Zn₂InGa₂ [I4/mmm] was studied in r²SCAN, where its ε″ (interband, 0.5 eV) equals 87, its ε″ (interband, 0.75 eV) equals 84, its ε″ (interband, 1 eV) equals 55, its ε″ (interband, 1.25 eV) equals 49, its ε″ (interband, 1.5 eV) equals 68 and its ε″ (interband, 2 eV) equals 31.